## InMe3 adsorbed on Si(111), with one H on each top Si atom, coverage 0.87 per nm², intact
RPBE-D3//r2SCAN+rVV10 results
remark: not checked against measurements
E_ads (negative for stable adsorption): -0.39 eV

## gaseous InCl2(NSi2H6), name: dichloro(disilylamido)indium
CCSD(T)//ωB97X-D3(BJ) results
remark: not checked against measurements; the ion is at best metastable
ionization energy (adiabatic): 9.28 eV

## ZrO2 (zirconium(IV) oxide) (space group P4_2/nmc), point defect S_O
r2SCAN with HSE06 band edges results
remark: a further charge may be stable
max. stable charge state q: 6 e
q_min (lowest stable charge state): 0.00 e

## H/O/TiN(111) with a full O layer on the next-layer N sites and an H:O ratio of 1:3, H sitting on O, reaction O-H* + CoCp2 → O-Co(C5H5)* + CpH (CoCp2 = bis(cyclopentadienyl)cobalt), 0.93 nm² cell
RPBE//r2SCAN+rVV10 results
remark: r2SCAN+rVV10 missed its lab check on barriers; from a constrained structure, not a true saddle
activation energy from the adsorbed state: 0.73 eV
TS energy relative to separated reactants: 0.79 eV

## dissociative (e,2e) reaction of gas-phase LaOBr leading to neutral LaO and the Br⁺ ion
r2SCAN-D4//ωB97X-D3(BJ) results
remark: not checked against measurements
minimum energy thermochemically required for the reaction at 0 K: 16.22 eV

## N_O in amorphous In-Ga oxide (In:Ga = 2:1), at an O site originally bonded to Ga at 1.81 Å, In at 2.14 Å, In at 2.28 Å
HSE06 (relaxed in HSE06) results
remark: a learned potential made the glass; not checked against measurements, and a related check on crystals missed; one site in one model
E_CBM - E(0/+): 0.97 eV
E_CBM - E(−/0): 0.34 eV
E(−/+) - E_VBM: 2.02 eV
E(0/+) - E_VBM: 1.71 eV
E(−/0) - E_VBM: 2.33 eV

## Si in place of one Ni atom in the top plane of the ferromagnetic Ni(111) surface
RPBE on rescaled rev-vdW-DF2 geometries results
remark: the same calculation in rev-vdW-DF2 missed its lab check on pure metals
Si-on-Ni substitutional formation energy E_form with chemical potentials from the elemental solids (Ni ferromagnetic): -1.71 eV
seg. energy (ref. like site at depth 4.0 Å, negative favors this site): -0.25 eV

## InGaZnO4 quenched into the amorphous state at 3 K ps⁻¹, O atom (bonded to 1 In and 3 Zn at 1.96 to 2.13 Å), defect-free, quenched sample 7
LAK on r2SCAN geometries results
remark: such values missed their lab check; a learned potential made the glass
oxygen-17 quadrupolar coupling C_Q: -1.98 MHz

## gas-phase dissociation SiCl2(NEtMe)⁺ → SiCl(NEtMe)⁺ + Cl
ωB97M-V//ωB97X-D3(BJ) results
remark: not checked against measurements
dissociation energy D_0: 4.57 eV

## CH adsorbed on the silicon-terminated (021) face of the C49 polymorph of TiSi2 (a axis shortest, b axis longest)
rev-vdW-DF2 results
q_ads (Bader): -1.81 e
change in work function due to adsorption of one adsorbate per 1.36 nm²: -0.17 eV
top harmonic vibrational frequency of the adsorbed species: 2949 cm^-1

## methyl-terminated amorphous SiO2 with residual OH (2.8 Si-CH3 and 1.4 OH per nm²), a model of SiOCH, reaction O-H* + Ru(EtCp)(NC4H4) → O-Ru(EtCp)* + pyrrole (Ru(EtCp)(NC4H4) = (ethylcyclopentadienyl)(pyrrolyl)ruthenium) at a full inhibitor layer of (dimethylamino)trimethylsilane (bound by SiMe3(NMe2) + H* → SiC3H9* + C2H7N; 0.7 per nm²), 1.45 nm² cell
optB88-vdW//r2SCAN+rVV10 results
remark: not checked against measurements; from a constrained structure, not a true saddle; one patch of a glass that a learned potential made; the slab may have a lower form; the true top may be higher
TS energy relative to separated reactants: 0.08 eV
activation energy from the adsorbed state: 1.00 eV
inhibitor-induced shift in transition-state energy (inhibited minus uninhibited surface, each at its best site): 0.26 eV

## pre-reactive complex for the silylation reaction ScBr3 + SiH4 → Sc(SiH3)Br2 + HBr in the gas phase, singlet
r2SCAN-D4//ωB97X-D3(BJ) results
remark: not checked against measurements
enthalpy relative to the separated reactants at 298 K: -40.6 kJ mol⁻¹